Calculated properties

## OH-terminated m-HfO2(-111) (terminal OH: 2.3 nm⁻², bridging OH: 2.3 nm⁻²), C atom (in C4H13N2OSn; bonded to 3 H and N; one of 4 alike) of the adsorbed product of the step O-Sn(NMe2)3* + H2O → O-Sn(NMe2)2(OH)* + HNMe2 (earlier: Sn(NMe2)4 binds at O-H and loses NMe2 as HNMe2), areal coverage of 0.76 per square nanometer
r²SCAN+rVV10 results
remark: the product may have lower forms
smallest bond length d(C–H): 1.09 Å
C-H bond length (max): 1.10 Å
bonded C–N distance: 1.45 Å
z coordinate relative to the highest non-hydrogen atom of the slab without adsorbate: 3.4 Å

## AlN(0001) with 0.75 F per top-layer Al atom, C atom (bonded to 3 H and N; C-N 1.51 Å) of intact adsorbed SiMe3(NMe2), areal coverage of 1.00 per square nanometer
r²SCAN+rVV10 results
remark: the slab has an unscreened polarization field; a bond of the surface opens
smallest bond length d(C–H): 1.09 Å
C-H bond length (max): 1.10 Å
z coordinate relative to the highest non-hydrogen atom of the slab without adsorbate: 0.7 Å

## clean (111) surface of copper, C atom (bonded to 3 H and Si; one of 3 alike) of intact adsorbed SiMe3(OH), areal coverage of 1.14 per square nanometer
r²SCAN+rVV10 results
smallest bond length d(C–H): 1.09 Å
C-H bond length (max): 1.10 Å
bonded C–Si distance: 1.85 Å
z coordinate relative to the highest non-hydrogen atom of the slab without adsorbate: 3.4 Å